{"formula": "gas-phase dissociative ionization e⁻ + Ru(C2Me2)(CO)3 → Ru(C2Me2)(CO)2 + CO⁺ + 2 e⁻", "case": "C2Me2: 2-butyne", "xc": "B2GP-PLYP-D3(BJ)//ωB97X-D3(BJ)", "remark": "not checked against measurements", "thermochemical threshold at 0 K [eV]": 15.58}
{"formula": "aqueous-phase conversion of [Sc(H2O)7]³⁺ to [Sc(HO2)(H2O)5]²⁺ by uptake of HO2⁻ and loss of 2 H2O", "case": "ligand, in any protonation state: peroxide", "xc": "ωB97M-V/C-PCM//B3LYP-D4 with no outer waters", "remark": "the same calculation in ωB97M-V/SMD missed its lab check", "log10 of the complex formation constant at 25 °C": 34.5}
{"formula": "zinc-blende AlAs", "sg": "F-43m", "case": "Ti on Al's site", "xc": "G0W0 from r²SCAN + r²SCAN relaxation energies", "remark": "less sure for a partly filled d or f shell; not converged with the cell's size; not checked against measurements", "ε(0/+) − E_v [eV]": 1.21}
{"formula": "acid hydrolysis of the Si–N bond in the silicon nitride cluster model Si(NH2)2F-NHSiH3 by H3O⁺ in aqueous solution", "case": "associative pathway, 4 additional explicit waters, etchant concentration 1 mol/L", "xc": "PBE0-D3(BJ)/SMD//B3LYP-D4", "remark": "this method missed its lab check; a structure keeps a stray imaginary mode", "Gibbs energy ΔG of the 2nd intermediate (addition complex) relative to the infinitely separated reactants at 25 °C [kJ/mol]": -26.9}
{"formula": "atomic H adsorbed on Al/Sc-terminated Al3Sc(111) precovered with 6.9 H per nm²", "case": "surface cell area 2.03 nm²", "xc": "rev-vdW-DF2", "remark": "the search may have missed a lower arrangement of the layer", "net Bader charge of the adsorbate [e]": -0.82, "change in work function due to adsorption [eV]": -0.01, "highest unscaled harmonic adsorbate frequency ω_max [cm^-1]": 1014}
{"formula": "α-quartz SiO2", "sg": "P3221", "case": "B on Si's site next to P on Si's site, charge +1, C1 symmetry, local vibrational mode: the 2nd highest of 2, in a phonon gap", "xc": "r²SCAN", "mode kinetic energy fraction on O at 1.43 Å from the defect's B": 0.03}
{"formula": "the reaction C2H6* → C2H5* + H* on Si-terminated PtSi(011) (axes b < a < c)", "xc": "harmonic transition-state theory on RPBE//rev-vdW-DF2", "remark": "the reactant is unbound in this method, so this means little", "log10 of the rate constant of the forward reaction in s⁻¹ at 200 °C": -2.4, "log10 of the rate constant of the forward reaction in s⁻¹ at 300 °C": -0.1, "log10 of the rate constant of the forward reaction in s⁻¹ at 400 °C": 1.6}
{"formula": "H/Si(100)-(2×1) at one H per dimer atom", "case": "GeCl4 adsorbed, 1.18 nm² supercell", "xc": "r²SCAN+rVV10", "change in the cell's dipole moment on adsorption (positive if its positive end points outward) [e Å]": 0.00, "vibrational zero-point term in the adsorption energy [eV]": 0.01, "adsorption entropy ΔS_ads at 250 °C and 1 bar, harmonic approximation [J/(mol K)]": -149}
{"formula": "gas-phase dissociation SnCl3(NEt2)⁻ → SnCl3 + NEt2⁻", "xc": "ωB97M-V//ωB97X-D3(BJ)", "remark": "not checked against measurements", "fragmentation energy at 0 K [eV]": 3.76}
{"formula": "antipolar orthorhombic (Pbca) Hf0.5Zr0.5O2 with Mg on 3.12% of the cation sites and compensating vacancies on 1.56% of the O sites", "case": "clamped to the polar phase's (001) plane at -2% biaxial strain, in its own lowest orientation, one quasi-random Zr16Hf15MgO63 cell", "xc": "r²SCAN", "remark": "not checked against measurements", "shortest cell edge in the pseudocubic setting [Å]": 4.948, "middle pseudocubic lattice parameter [Å]": 5.153, "long-axis lattice parameter of the pseudocubic cell [Å]": 5.255}
{"formula": "hafnium zirconium oxide HfZrO4", "sg": "Pc", "case": "Y_{Zr}–H_{i} pair, polar orthorhombic phase, Hf and Zr in alternate (001) planes, charge -2, C1 symmetry, local vibrational mode: the 3rd highest of 3", "xc": "r²SCAN", "vibrational frequency in the harmonic approximation [cm^-1]": 1111, "harmonic frequency calculated in the 96-atom host supercell with one k-point [cm^-1]": 1113, "harmonic frequency with the defect's H replaced by D [cm^-1]": 830}
{"formula": "W (110), bare", "case": "reaction HfCp(NMe2)3 → C11H22HfN3* + H* (by C-H scission; HfCp(NMe2)3 = (cyclopentadienyl)tris(dimethylamido)hafnium) at a full inhibitor layer of pyrrole (bound by pyrrole → C4H4N* + ½ H2; 4.7 per nm²), supercell area 1.48 nm², p_gas = 10 Pa", "xc": "transition-state theory on rev-vdW-DF2//r²SCAN+rVV10", "remark": "not checked against measurements; a product has no bond to the surface, and might desorb; assumes that the H is carried off; with estimated vibrations", "base-10 logarithm of the per-site net rate in s⁻¹ at 150 °C, assuming no competing reactions": -17.3, "base-10 logarithm of the per-site net rate in s⁻¹ at 250 °C, assuming no competing reactions": -15.4, "base-10 logarithm of the per-site net rate in s⁻¹ at 350 °C, assuming no competing reactions": -14.0}
{"formula": "amorphous In-Ga-Zn oxide (In:Ga:Zn = 1:1:4)", "case": "defect-free, quenched sample 1", "xc": "r²SCAN ΔSCF", "remark": "such values missed their lab check; a learned potential made the glass", "Δ[E_B(O 1s) − E_B(In 3d)] (mean binding energies, relative to crystalline In2O3) [eV]": 0.14, "average O 1s − Ga 2p core-level binding energy difference minus that of crystalline β-Ga2O3 [eV]": -0.17, "Δ[E_B(O 1s) − E_B(Zn 2p)] (mean binding energies, relative to crystalline ZnO) [eV]": -0.37}
{"formula": "transition state for Al(CH3)3 + cyclo[CH2SiH2CH2SiH2] → Al(CH2SiH2CH2SiH2CH3)(CH3)2 in the gas phase", "case": "singlet path; second reactant: a molecular model of a carbosilane ring of two Si; surface modeled: a low-k organosilicate", "xc": "ωB97X-D3(BJ)", "magnitude of the imaginary wavenumber [cm^-1]": 317, "Al···Si separation in the additional bonding contact between the reactants [Å]": 2.55, "Mayer bond order (MBO) of the additional Al–Si bond linking the reactants": 0.29, "total Hirshfeld charge of the reactant 1 fragment [e]": 0.01}
{"formula": "Si-N bond breaking by H2O (HF-assisted, aqueous, Si3N4 cluster model Si(NH2)2F-NHSiH3)", "case": "associative pathway, 3 additional explicit waters, etchant concentration 1 mol/L", "xc": "PBE0-D3(BJ)/SMD//B3LYP-D4", "remark": "this method missed its lab check", "free-energy change for forming the sixth intermediate (adduct) from the separated reactants at 25 °C [kJ/mol]": -52.2, "Gibbs energy of the seventh transition state relative to the separated reactants (Si-N breaks, 25 °C) [kJ/mol]": -36.2, "Gibbs free energy of the product complex relative to the separated reactants at 25 °C [kJ/mol]": -74.7}
{"formula": "oxygen-deficient ferroelectric o-phase Hf0.25Zr0.75O2 (Pca2_1), uncompensated, O-site vacancy fraction 3.12%", "case": "σ = 0, single SQS configuration, Zr24Hf8O62", "xc": "LDA", "remark": "not checked against measurements", "a lattice parameter [Å]": 5.204, "unit-cell parameter b [Å]": 5.008, "c-axis lattice parameter [Å]": 5.001}
{"formula": "the gas-phase dissociation Ti(MeCp)F3⁺ → TiF3 + MeCp⁺", "xc": "ωB97M-V//ωB97X-D3(BJ)", "remark": "not checked against measurements; a ground state's spin is unsure", "fragmentation energy at 0 K [eV]": 1.99}
{"formula": "amorphous oxide with a metal composition of In:Ga:Zn = 3:1:2", "case": "O atom (of a hydroxyl; neighbours In at 2.20 Å (which has 6 O), In at 2.23 Å (6 O), In at 2.27 Å (5 O); H at 0.999 Å; 1.0 Å from the defect) at interstitial H (charge +1; as a hydroxyl; nearest metals In at 2.6 Å, In at 2.6 Å, In at 2.7 Å, Ga at 2.8 Å and Ga at 2.9 Å)", "xc": "r²SCAN with half a core hole", "remark": "such values missed their lab check; a learned potential made the glass", "shift in the O K-edge absorption threshold with respect to the same atom without the defect [eV]": 2.47, "O K-edge XANES centroid shift (same atom, with defect minus without) [eV]": 1.55}
{"formula": "gaseous Sn(iPr)(NMe2)2", "case": "name: bis(dimethylamido)(isopropyl)tin", "xc": "ωB97X-D3(BJ)", "Hirshfeld charge on Sn [e]": 0.39, "sum of Hirshfeld atomic charges over the isopropyl group [e]": -0.07, "Hirshfeld charge per dimethylamido ligand [e]": -0.16, "Hirshfeld spin density on Sn": 0.52, "Hirshfeld spin population on the isopropyl ligand": 0.19, "Hirshfeld spin population on each NMe2 ligand": 0.14}
{"formula": "gas-phase dissociative ionization e⁻ + Fe(OH)(Me-amd) → Fe(OH) + Me-amd⁺ (rearranged) + 2 e⁻", "case": "Me-amd: N,N'-dimethylacetamidinato", "xc": "ωB97M-V//ωB97X-D3(BJ)", "remark": "not checked against measurements; a ground state's spin is unsure", "thermochemical threshold at 0 K [eV]": 12.36}
{"formula": "amorphous In-Ga-O with In:Ga = 1:5", "case": "O atom (bonded to 1 In and 2 Ga; to 1 In and 3 Ga without the defect; 2.78 Å from the defect) at an O vacancy (charge 0; the missing O was bonded to 2 In and 2 Ga; nearest metals In at 2.0 Å, In at 2.0 Å, Ga at 2.1 Å, Ga at 2.5 Å and Ga at 3.1 Å)", "xc": "LAK on r²SCAN geometries", "remark": "such values missed their lab check; a learned potential made the glass", "oxygen-17 quadrupolar coupling C_Q [MHz]": 3.83}
{"formula": "excess Zn atom in non-crystalline TiO2", "case": "defect charge +2, E_F at mid-gap, mean over cells (lowest-energy site in each)", "xc": "HSE06 on r²SCAN geometries", "remark": "not checked against measurements; a learned potential made the glass", "solution energy relative to an isolated Zn atom [eV]": -4.14}
{"formula": "indium gallium zinc oxide InGaZnO4", "sg": "P2/m", "case": "W_{Ga}, ordered-cation model, N↑ − N↓ equivalent to 0 μB at q = +3 and 1 μB at q = +2", "xc": "HSE06", "remark": "from an extrapolated curve; such values missed their lab check", "Franck–Condon relaxation energy in charge state +2 after a vertical transition from charge state +3 [eV]": 1.08, "S (q = +2, from the q = +3 geometry)": 28}
{"formula": "the reaction BH3* + Br* → BH2* + HBr* on Mo(111)", "xc": "r²SCAN+rVV10//rev-vdW-DF2", "remark": "not checked against measurements", "energy change of the surface reaction, each species adsorbed on its own [eV]": 2.47}